{"formula": "amorphous InGaZnO₄", "case": "Zn atom (bonded to 4 O; 2.42 Å from the defect) at interstitial H (charge +1; as a hydroxyl; nearest metals Zn at 2.4 Å, Zn at 2.5 Å, Zn at 2.6 Å, In at 2.7 Å and Zn at 2.9 Å)", "xc": "DFT (r2SCAN)", "remark": "not checked against measurements; a learned potential made the glass; includes a lasting rearrangement of the glass; without the cell's charged background, about 0.2 eV higher per unit of positive charge; with the core hole its sign may differ", "initial-state Zn 1s core-level binding energy shift relative to the Zn average in the defect-free film [eV]": 0.00, "initial-state chemical shift of the Zn 1s XPS binding energy from the same atom's defect-free value [eV]": -0.11}